DFT results

Task: estimate the ωB97M-V/SMD//B3LYP-D4 result for the aqueous cleavage of the Ge-N bond of Ge(OH)3-NHGeH3 (a cluster model of germanium oxynitride) by F⁻ (3 further explicit waters, etchant at 1 mol/L, associative path) (remark: this method missed its lab check).
Answer: electronic energy of the pre-reaction complex with respect to the separated reactants -61.3 kJ/mol, electronic energy change from the separated reactants to the first transition state (forming the Ge-F bond) -51.9 kJ/mol, electronic energy of the first intermediate (adduct) relative to the separated reactants -71.6 kJ/mol, electronic energy of TS2 (H transfer) relative to the separated reactants -29.9 kJ/mol, INT2 (adduct) electronic energy relative to infinitely separated reactants -43.9 kJ/mol and electronic energy of the third transition state (hydrogen transfer) with respect to the separated reactants -33.7 kJ/mol

Task: estimate the LDA on r2SCAN+rVV10 geometries result for a free-standing (112) slab of tetragonal (P42/nmc) ZrO2 with 8 cation layers (indexed on a 3.6 × 3.6 × 5.2 Å cell, at +3% biaxial strain, bare) (remark: not checked against measurements).
Answer: ΔE_bulk of the parent crystal at the same strain vs. the strain-free m-phase (P21/c) 135.3 meV per cation

Q: What does B2GP-PLYP-D3(BJ)//ωB97X-D3(BJ) give for TeO2(OH) → TeO(OH) + O (gas phase) (remark: not checked against measurements)?
A: The BDE at 0 K is 2.40 eV.

Q: What does rev-vdW-DF2 give for an ordered monolayer of the phosphonic acid C11H25O4P (R-PO(OH)2 → RPO3H* + H*, R = 11-hydroxyundecyl, H* on a surface anion) on bare m-HfO2(-111) surface (4.58 molecules per nm², 2 per cell) (remark: not checked against measurements; a proton has passed between the heads, so the equation gives their average form)?
A: The SAM formation energy per molecule vs the unfunctionalized surface and gas-phase precursor (negative if exothermic) is -3.58 eV and the SAM formation energy per area vs the unfunctionalized surface and gas-phase precursor (favorable when negative) is -16.4 eV/nm².

Q: What does ωB97M-V without VV10//ωB97X-D3(BJ) give for gaseous ScCl2I (name: dichloroiodoscandium) (remark: not checked against measurements)?
A: The static electronic polarizability (αxx + αyy + αzz)/3 is 14.5 Å^3.

Task: estimate the ωB97M-V//ωB97X-D3(BJ) result for gaseous Ru(NMe2)⁻ (triplet, anion of: (dimethylamido)ruthenium) (remark: spin-contaminated).
Answer: change in electronic energy from triplet to quintet 0.17 eV

Task: estimate the RPBE result for S segregated to the coincidence interface between Rh(111) and Ti(0001) (one solute atom per 1.00 nm², matched at 16:13 surface cells, rotated by 13.9°, Ti strained by 1.6% and 1.6%) (remark: the same calculation in r2SCAN missed its lab check; an idealized interface, with no sites tried inside the Ti; a lower, rearranged form isn't counted; the conductor would break within itself first).
Answer: free-surface minus interface segregation energy per solute atom (Rice-Wang, negative = embrittling), with the solute on the Ti fracture surface -3.42 eV

Q: What does ωB97M-V/SMD//B3LYP-D4 give for Ga–As bond cleavage in Ga(OH)2(H2O)-AsH2 (a cluster model of GaAs) by H3PO4 in aqueous solution (no further explicit waters, etchant at 1 mol/L, a path on which the metal first binds the new group) (remark: this method missed its lab check; the metal has fewer neighbors than in many solids, so may react far more easily than its film; the metal may hold too few waters; ωB97M-V's barriers on metals are below measured ones)?
A: The Gibbs free energy barrier at 25 °C (largest rise from the reactants or any preceding minimum) is 74.2 kJ/mol and the log10(k_Eyring/s⁻¹) per bond at 25 °C with 1 mol/L etchant is -0.2.

Task: estimate the DD-r2SCAN result for V_N in Si2N2O (space group Cmc21, no. 36) (in its lowest form at each charge) (remark: the same atoms are lower as another defect; not checked against measurements).
Answer: (0/-) CTL above the VBM 4.67 eV, rate of change with pressure of ET − EV for the (0/-1) level 21 meV/GPa and ∂(E_CBM − ε(0/-1))/∂P 43 meV/GPa

Q: What does ωB97M-V/SMD//B3LYP-D4 give for the second intermediate in the aqueous cleavage of the Si-Si bond of Si(OSiH3)(SiH3)(OH)-SiH3 (a cluster model of silicon with oxygen) by OH⁻ (3 further explicit waters, etchant at 1 mol/L, associative path; at this point: with the bond broken and a new group on the center)?
A: The q_IAO(central Si) is 1.52 e and the IAO-derived partial atomic charge on the Si being displaced is -0.26 e.

Q: What does ωB97M-V//ωB97X-D3(BJ) give for anion dissociation (SiCl(OH)⁻ → Si(OH) + Cl⁻, gas phase) (remark: not checked against measurements)?
A: The dissociation energy D_0 is 1.48 eV.

Task: estimate the PBE0-D3(BJ)//ωB97X-D3(BJ) result for the gas-phase DI channel e⁻ + CH3CHF2 → 2e⁻ + CH3CHF⁺ + F (parent molecule: 1,1-difluoroethane).
Answer: thermochemical threshold Eth(0 K) 12.93 eV

Q: What does r2SCAN give for CdTe (space group F-43m, no. 216) (in tension along [110], other stresses relaxed)?
A: The true tensile stress σ at ε = 15% is 4.28 GPa, the true tensile stress σ at ε = 17.5% is 4.62 GPa, the true tensile stress σ at ε = 20% is 4.83 GPa, the true tensile stress σ at ε = 22.5% is 4.91 GPa, the true tensile stress σ at ε = 23.8% is 4.93 GPa and the true tensile stress σ at ε = 25% is 4.91 GPa.

Q: What does rev-vdW-DF2//r2SCAN+rVV10 give for the reaction N-SiH2Cl* + N2H4 → N-SiH2(NHNH2)* + HCl (co-reactant's ligand exchange; following N-H* + SiH2Cl2 → N-SiH2Cl* + HCl; the grafted Si is bonded to one NH of the surface) on β-Si3N4(0001), surface coverage 6.0 NH2 nm⁻² and 6.0 NH nm⁻² (1.50 nm² cell) (remark: r2SCAN+rVV10 missed its lab check on barriers; other bonds change too)?
A: The ΔE‡_rev (adsorbed products) is 0.60 eV and the maximum uphill energy along the full pathway through desorption, from any state to any later one is 0.99 eV.

Q: What does ωB97X-D3(BJ) give for gaseous Hdmap⁺ (doublet, cation of: 1-dimethylamino-2-propanol)?
A: The zero-point vibrational energy (ZPVE) is 4.957 eV.

Task: estimate the RPBE//rev-vdW-DF2 result for the reaction Mo((CH3)3CN)2(N(CH3)2)2* → Mo((CH3)3CN)2(N(CH3)2)* + N(CH3)2* on Mo(110) precovered with 4.6 NH per nm² (1.75 nm² cell) (remark: the reactant is unbound in this method, so this means little).
Answer: barrier height from the adsorbed reactant to the transition state 0.30 eV